First-principles data

compound & system & functional & remark & E$_{seg}$ (referenced to the film center, negative if favorable) [eV per Al] \\
\hline
a free-standing (101) film of 6 cation layers cut from tetragonal (P42/nmc) HfO2 & indexed on a 3.6 × 3.6 × 5.2 Å cell, bare, doped with 1 Al for Hf and 1 F for O per 45 Å² cell, dopants in the second cation layer & r2SCAN+rVV10 & this method missed its lab check; the doped film is only metastable; the doped film is only metastable with the dopants in the middle & -0.241 \\